AuMn$_2$ (P6/mmm, No. 191); DFT (PBE); ΔE$_f$ 0.13 eV atom⁻¹
CuBa$_2$SbTe (P6$_3$/mmc, No. 194); r2SCAN meta-GGA; ΔE$_f$ -1.33 eV atom⁻¹
MgSiF$_6$ (R-3, No. 148); r2SCAN0; ΔE$_f$ -3.73 eV atom⁻¹
VNbRb$_2$Br$_6$ (P-3m1, No. 164); r2SCAN+U+rVV10; ΔE$_f$ -1.43 eV atom⁻¹
Fe$_8$N$_7$ (R-3m, No. 166); r2SCAN meta-GGA; ΔE$_f$ -0.06 eV atom⁻¹
ZrS$_4$ (Cmmm, No. 65); r2SCAN+rVV10; ΔE$_f$ -0.63 eV atom⁻¹
RuO$_5$P (C2/c, No. 15); DFT (PBE); ΔE$_f$ -1.49 eV atom⁻¹
NaYMgSe3 (R3m); r2SCAN+rVV10; ΔE$_f$ -1.79 eV atom⁻¹
TiBaO$_3$ (P4$_1$, No. 76), no spin; r2SCAN meta-GGA; ΔE$_f$ -3.41 eV atom⁻¹; vs observed: TiBaO3 (P4mm): formation enthalpy = -1659.8 kJ/mol (298 K)
IrRuNa$_2$O$_6$ (R-3, No. 148); r2SCAN+rVV10; ΔE$_f$ -1.31 eV atom⁻¹
NaMn2F6 (Cmmm); r2SCAN+U; ΔE$_f$ -2.92 eV atom⁻¹
FeMn$_2$Cl$_6$ (P-42$_1$m, No. 113); r2SCAN+U; ΔE$_f$ -1.47 eV atom⁻¹